Calculated properties

YCu3S3 [R-3, no. 148] by DFT (r2SCAN) => mean atoms-in-molecules (AIM) charge on Y 1.93 e, mean atoms-in-molecules (AIM) charge on Cu 0.48 e, mean atoms-in-molecules (AIM) charge on S -1.13 e
SrCu2GaSi [Imm2, no. 44] by DFT (r2SCAN) => unscreened plasma energy of the conduction electrons 5.09 eV, smallest principal value of unscreened ħω_p 4.49 eV, lowest-energy plasmon 13.49 eV, solar absorptance α_s (opaque) 43 %, visible light transmittance of a 10 nm film 22 %, width of the hyperbolic region 0.00 eV